Calculated properties

When a rutile TiO2/SnO2 (101) superlattice (1 cation layers alternating with 3, unstressed Pc phase, parent rutile axes) is calculated with LDA (remark: not checked against measurements; undoped rutile TiO2 comes out much too soft), the mean Ti polar displacement ⟨ua⟩ is 0.118 angstrom, the avg. Ti polar shift ∥ b is 0.000 angstrom, the mean polar off-centring of titanium along the c axis is 0.055 angstrom and the formal-charge ionic polarization is 6.2 μC/cm². We ran PBEsol on In/F co-substituted anatase TiO2 with 1 In on the Ti sublattice and 1 F on the O sublattice per 16 f.u. (lowest-energy configuration found, zero stress, space group Pmm2, ideal anatase axes a ≤ b) (remark: not checked against measurements; includes local shifts around the defects) and found that its mean Ti polar displacement ⟨ua⟩ is 0.000 angstrom, its avg. Ti polar shift ∥ b is 0.000 angstrom and its mean polar off-centring of titanium along the c axis is 0.019 angstrom. We ran LDA on B/F co-substituted anatase TiO2 with 1 B on the Ti sublattice and 1 F on the O sublattice per 16 f.u. (stress-free P1 structure, lowest-energy arrangement identified, parent anatase axes, a ≤ b) (remark: not checked against measurements; includes local shifts around the defects) and found that its mean Ti polar displacement ⟨ua⟩ is 0.006 angstrom, its avg. Ti polar shift ∥ b is 0.005 angstrom and its mean polar off-centring of titanium along the c axis is 0.018 angstrom. When TiO2:In,Sb (rutile, 1 In_Ti + 1 Sb_Ti in 16 f.u.) (energetically most favorable arrangement found, stress-free monoclinic cell (Cm), referred to ideal rutile axes with a ≤ b) is calculated with PBEsol (remark: not checked against measurements; the rutile cell can't hold a distortion that may lower it; functionals disagree on whether it's polar; undoped rutile TiO2 comes out much too soft; includes local shifts around the defects), the mean Ti polar displacement ⟨ua⟩ is 0.023 angstrom, the avg. Ti polar shift ∥ b is 0.023 angstrom and the mean polar off-centring of titanium along the c axis is 0.056 angstrom. When Gd/F co-substituted anatase TiO2 with 1 Gd on the Ti sublattice and 1 F on the O sublattice per 16 f.u. (lowest-energy configuration found, zero stress, space group Pm, axes of the ideal anatase cell with a ≤ b) is calculated with r²SCAN+rVV10 (remark: not checked against measurements; functionals give different space groups; includes local shifts around the defects), the mean Ti polar displacement ⟨ua⟩ is 0.000 angstrom, the avg. Ti polar shift ∥ b is 0.009 angstrom and the mean polar off-centring of titanium along the c axis is 0.022 angstrom. When rutile TiO2 with 3 B substituting for Ti and 1 B interstitial per 16 formula units (most stable configuration found, cell and ions fully relaxed, P1 symmetry, ideal rutile axes (a ≤ b)) is calculated with LDA (remark: not checked against measurements; the rutile cell can't hold a distortion that may lower it; undoped rutile TiO2 comes out much too soft; includes local shifts around the defects), the mean Ti polar displacement ⟨ua⟩ is 0.068 angstrom, the avg. Ti polar shift ∥ b is 0.030 angstrom and the mean polar off-centring of titanium along the c axis is 0.028 angstrom. We ran r²SCAN+rVV10 on perovskite SrTiO3 with 2 Na for Sr and 1 O vacancy in 8 formula units (lowest arrangement found, stress-free, space group P1, pseudocubic axes a ≤ b ≤ c) (remark: not checked against measurements; its symmetry isn't settled; omits the quantum motion that keeps real SrTiO3 non-polar; includes local shifts around the defects) and found that its mean Ti polar displacement ⟨ua⟩ is 0.010 angstrom, its avg. Ti polar shift ∥ b is 0.041 angstrom and its mean polar off-centring of titanium along the c axis is 0.049 angstrom.